Computed values

diamond cubic Si [Fd-3m], nearest-neighbor In_{Si}–Se_{Si} pair, charge 0, spin 1/2, about C3v symmetry, nucleus: In with 3 Si at 2.51 Å and 1 Se at 2.74 Å, part of the defect, 4.12 Å from the atom with the most spin by DD-PBE0 on HSE06 geometries (remark: probably depends on the cell's size) → net spin within the atom's Voronoi cell 0.018 electrons
zinc-blende AsGa, nearest-neighbor Se_{As}–V_{Ga} pair, charge 0, spin 1, about Cs symmetry, nucleus: Ga with 4 As at 2.44 to 2.47 Å, 2.44 Å from the atom with the most spin, mean of 2 alike by r2SCAN on HSE06 geometries (remark: the ground state is unsure) → net spin within the atom's Voronoi cell 0.011 electrons
α-Al2O3 [R-3c], Cl on O's site next to Y on Al's site, charge 0, spin 1/2, about C1 symmetry, nucleus: Y with 8 O at 2.09 to 3.07 Å and 1 Cl at 2.44 Å, part of the defect and with the most spin by DD-PBE0 on HSE06 geometries (remark: this charge is never the stable one) → net spin within the atom's Voronoi cell 0.513 electrons
C [Fd-3m], B on C's site next to interstitial C, charge 0, spin 1/2, about Cs symmetry, nucleus: C with 4 C at 1.49 to 1.56 Å, 2.13 Å from the atom with the most spin, mean of 2 alike by r2SCAN on HSE06 geometries → net spin within the atom's Voronoi cell 0.036 electrons
wurtzite OZn [P6_3mc], nearest-neighbor Ag_{Zn}–Li_{i} pair, charge +1, spin 1/2, about Cs symmetry, nucleus: Ag with 4 O at 2.03 to 2.38 Å and 1 Li at 2.60 Å, part of the defect and with the most spin by HSE06 → net spin within the atom's Voronoi cell 0.417 electrons, s-orbital spin population in the atom's PAW sphere 0.011 electrons, d-orbital spin population in the atom's PAW sphere 0.379 electrons
4H-CSi, B at the C position neighboring vanadium at the Si position, 4H polytype, charge -1, spin 1/2, on the quasi-cubic site of C and the quasi-cubic site of Si, about Cs symmetry, nucleus: Si with 3 C at 1.90 to 1.92 Å and 1 B at 1.92 Å, 3.21 Å from the atom with the most spin, mean of 2 alike by PBEsol on HSE06 geometries (remark: a mean over unlike nuclei or directions; sensitive to the k-mesh) → net spin within the atom's Voronoi cell 0.008 electrons
hexagonal La2O3 [P-3m1], Co on La's site, charge -2, spin 1, about C1 symmetry, nucleus: La with 7 O at 2.33 to 2.99 Å, 3.43 Å from the atom with the most spin, mean of 2 alike by HSE06 → net spin within the atom's Voronoi cell -0.005 electrons, d-orbital spin population in the atom's PAW sphere -0.002 electrons
zinc-blende GaP [F-43m], S on P's site next to a vacancy of Ga, charge 0, spin 1, about C3v symmetry, nucleus: Ga with 4 P at 2.36 Å, 4.59 Å from the atom with the most spin, mean of 6 alike by r2SCAN on HSE06 geometries → net spin within the atom's Voronoi cell -0.001 electrons
HfZrO4 [Pc], Ga on Hf's site next to W on Hf's site, polar orthorhombic phase, Hf and Zr in alternate (001) planes, charge -1, spin 1, about C1 symmetry, nucleus: W with 7 O at 1.99 to 2.30 Å, part of the defect and with the most spin by HSE06 → net spin within the atom's Voronoi cell 1.511 electrons, s-orbital spin population in the atom's PAW sphere 0.071 electrons, p contribution to the site's PAW-sphere spin magnetisation 0.005 electrons, d-orbital spin population in the atom's PAW sphere 1.449 electrons, f-electron spin density integrated over the atomic PAW sphere 0.001 electrons
orthorhombic HfO2 [Pca2_1], nearest-neighbor Al_{Hf}–N_{O} pair, charge -1, spin 1/2, on the O site with 3 Hf at a mean 2.10 Å, about C1 symmetry, nucleus: O with 3 Hf at 2.02 to 2.10 Å, 2.9 Å from the atom with the most spin by r2SCAN on HSE06 geometries (remark: the electron may be partly the host's own) → net spin within the atom's Voronoi cell 0.017 electrons
β-Ga2O3, nearest-neighbor Si_{Ga}–Ti_{Ga} pair, charge +1, spin 1/2, on the Ga site with 4 O at a mean 1.84 Å and the Ga site with 6 O at a mean 2.00 Å, about Cs symmetry, nucleus: Ti with 6 O at 1.96 to 2.14 Å, part of the defect and with the most spin by r2SCAN on HSE06 geometries → net spin within the atom's Voronoi cell 0.867 electrons
rutile SnO2 [P42/mnm], Al on Sn's site next to In on Sn's site, charge -1, spin 1/2, about Cs symmetry, nucleus: Sn with 6 O at 2.01 to 2.18 Å, 2.18 Å from the atom with the most spin by r2SCAN on HSE06 geometries → net spin within the atom's Voronoi cell -0.007 electrons
hafnon (HfO4Si), nearest-neighbor B_{Si}–Si_{Hf} pair, charge 0, spin 1/2, about C1 symmetry, nucleus: Si with 4 O at 1.57 to 1.67 Å, 3.25 Å from the atom with the most spin by HSE06 (remark: a lower, rearranged state exists) → net spin within the atom's Voronoi cell 0.000 electrons
quartz (O2Si) [P3_221], nearest-neighbor Ge_{Si}–S_{O} pair, charge -1, spin 1/2, about C1 symmetry, nucleus: Si with 4 O at 1.58 to 1.63 Å, 3.22 Å from the atom with the most spin by HSE06 (remark: a lower, rearranged state exists) → net spin within the atom's Voronoi cell 0.003 electrons, s-orbital spin population in the atom's PAW sphere 0.002 electrons, p contribution to the site's PAW-sphere spin magnetisation 0.002 electrons
zinc-blende SiGe [F-43m], Ag on Si's site, an ordered alloy, charge -1, spin 1, about C3v symmetry, nucleus: Ag with 4 Ge at 2.44 to 2.51 Å, part of the defect and with the most spin by r2SCAN on HSE06 geometries (remark: the ground state is unsure) → net spin within the atom's Voronoi cell 0.277 electrons
wurtzite AlN [P6_3mc], Sb_{N} center, charge +1, spin 1/2, about C3v symmetry, nucleus: Al with 4 N at 1.85 to 1.95 Å and 1 Al at 2.61 Å, 4.73 Å from the atom with the most spin, mean of 3 alike by PBEsol on HSE06 geometries → net spin within the atom's Voronoi cell 0.008 electrons